Simulation summary

## LaCo3B (space group Imma)
r2SCAN results
zz component of the La electric-field-gradient tensor in its principal axis system: -6.99 ×10²¹ V/m²
EFG asymmetry parameter η at the La site: 0.51
absolute value of the nuclear quadrupole coupling constant of lanthanum: 34.8 MHz
La NQR frequency ν_NQR (highest line): 7.26 MHz
zz component of the B electric-field-gradient tensor in its principal axis system: -0.87 ×10²¹ V/m²
EFG asymmetry parameter η at the B site: 0.12

## Hf4Zr3 (space group P63/m)
r2SCAN results
reflectance trough wavelength: 690 nm
R at the reflectance dip: 57 %